{"compound": "Cs3Au3Sb2", "space_group": "Cmcm", "method": "HSE06 with spin-orbit coupling", "difference between the direct and fundamental band gaps (HSE06+SOC) [eV]": 0.01, "HSE06 band gap reduction due to spin-orbit coupling [eV]": 0.01}
{"compound": "SrCd2P2", "space_group": "P-3m1", "method": "HSE06 with spin-orbit coupling", "difference between the direct and fundamental band gaps (HSE06+SOC) [eV]": 0.00, "HSE06 band gap reduction due to spin-orbit coupling [eV]": 0.02}
{"compound": "Sr3SbBr3", "space_group": "Pm-3m, #221", "method": "HSE06 with spin-orbit coupling", "difference between the direct and fundamental band gaps (HSE06+SOC) [eV]": 0.00, "HSE06 band gap reduction due to spin-orbit coupling [eV]": 0.17}
{"compound": "Sn2PbBr6", "space_group": "C2/m, #12", "method": "HSE06 with spin-orbit coupling", "difference between the direct and fundamental band gaps (HSE06+SOC) [eV]": 0.22, "HSE06 band gap reduction due to spin-orbit coupling [eV]": 0.25}
{"compound": "spinel indium zinc sulfide", "method": "HSE06 with spin-orbit coupling", "difference between the direct and fundamental band gaps (HSE06+SOC) [eV]": 0.10, "HSE06 band gap reduction due to spin-orbit coupling [eV]": 0.00}
{"compound": "IrBa3Br3", "space_group": "Pm-3m, #221", "method": "HSE06 with spin-orbit coupling", "difference between the direct and fundamental band gaps (HSE06+SOC) [eV]": 0.00, "HSE06 band gap reduction due to spin-orbit coupling [eV]": 0.49}
{"compound": "LiBiTe2", "space_group": "P63mc", "method": "HSE06 with spin-orbit coupling", "difference between the direct and fundamental band gaps (HSE06+SOC) [eV]": 0.01, "HSE06 band gap reduction due to spin-orbit coupling [eV]": 1.09}
{"compound": "PbAgSeF", "space_group": "P4/nmm, #129", "method": "HSE06 with spin-orbit coupling", "difference between the direct and fundamental band gaps (HSE06+SOC) [eV]": 0.38, "HSE06 band gap reduction due to spin-orbit coupling [eV]": 0.19}
{"compound": "Zr3Te2S2Cl4", "space_group": "P2", "method": "HSE06 with spin-orbit coupling", "difference between the direct and fundamental band gaps (HSE06+SOC) [eV]": 0.05, "HSE06 band gap reduction due to spin-orbit coupling [eV]": 0.05}
{"compound": "PbCdPo2", "space_group": "P3m1, #156", "method": "HSE06 with spin-orbit coupling", "difference between the direct and fundamental band gaps (HSE06+SOC) [eV]": 0.38, "HSE06 band gap reduction due to spin-orbit coupling [eV]": 0.80}
{"compound": "LuSBr", "space_group": "Pmmn", "method": "HSE06 with spin-orbit coupling", "difference between the direct and fundamental band gaps (HSE06+SOC) [eV]": 0.00, "HSE06 band gap reduction due to spin-orbit coupling [eV]": 0.10}
{"compound": "PdCs2Br5", "space_group": "I4/mmm, #139", "method": "HSE06 with spin-orbit coupling", "difference between the direct and fundamental band gaps (HSE06+SOC) [eV]": 0.03, "HSE06 band gap reduction due to spin-orbit coupling [eV]": 0.01}
{"compound": "AuNaS", "space_group": "Cmcm, #63", "method": "HSE06 with spin-orbit coupling", "difference between the direct and fundamental band gaps (HSE06+SOC) [eV]": 0.25, "HSE06 band gap reduction due to spin-orbit coupling [eV]": 0.11}
{"compound": "copper gallium ditelluride (CuGaTe2)", "space_group": "P-4m2, #115", "method": "HSE06 with spin-orbit coupling", "difference between the direct and fundamental band gaps (HSE06+SOC) [eV]": 0.09, "HSE06 band gap reduction due to spin-orbit coupling [eV]": 0.24}
{"compound": "BiLa2H3", "space_group": "P-3m1, #164", "method": "HSE06 with spin-orbit coupling", "difference between the direct and fundamental band gaps (HSE06+SOC) [eV]": 0.53, "HSE06 band gap reduction due to spin-orbit coupling [eV]": 0.34}
{"compound": "HgCu2SiS4", "space_group": "I-42m, #121", "method": "HSE06 with spin-orbit coupling", "difference between the direct and fundamental band gaps (HSE06+SOC) [eV]": 0.00, "HSE06 band gap reduction due to spin-orbit coupling [eV]": 0.03}